Calculated properties

Q: What does RPBE//r²SCAN+rVV10 give for the removal of one surface atom as SiCl2(g) on Si(111):H with one H on every top-layer Si atom, after uptake of 1.7 HCl per nm² (1.15 nm² cell) (remark: not checked against measurements; a rebuilt layer, which a real surface needn't reach; an upper bound)?
A: The minimum removal energy over the sites sampled, any ligands coming from the surface is 3.69 eV.

Task: estimate the RPBE//r²SCAN+rVV10 result for the removal of one surface atom as Cu(g) on copper (100) surface, bare before adsorption, with 7.9 × 10¹⁴ Br atoms/cm² adsorbed (1.01 nm² cell) (remark: not checked against measurements; an upper bound).
Answer: minimum removal energy over the sites sampled, any ligands coming from the surface 3.19 eV

Q: What does RPBE//r²SCAN+rVV10 give for the removal of one surface atom as HfF4(g) on rearranged F-containing amorphous HfO₂ after adsorption of 5.0 HF/nm² (1.20 nm² cell) (remark: not checked against measurements; a rebuilt layer, which a real surface needn't reach; an upper bound; one patch of a glass that a learned potential made)?
A: The minimum removal energy over the sites sampled, any ligands coming from the surface is 1.80 eV.

Q: What does rev-vdW-DF2//r²SCAN+rVV10 give for the removal of one surface atom as SiBr4(g) on initially bare Si0.5Ge0.5(100), with buckled dimers (p(2×2)), after adsorbing 13.1 Br per nm² (1.23 nm² cell) (remark: not checked against measurements; a rebuilt layer, which a real surface needn't reach; an upper bound; one random arrangement of the alloy)?
A: The minimum removal energy over the sites sampled, any ligands coming from the surface is 0.70 eV.